Computed values

mTASK predicts that monoclinic intermetallic Mg5Pt2 (001) [C2/c] (11.2 Å thick film) has a DOS near EF (about ±0.2 eV) of 0.351 states/eV per atom.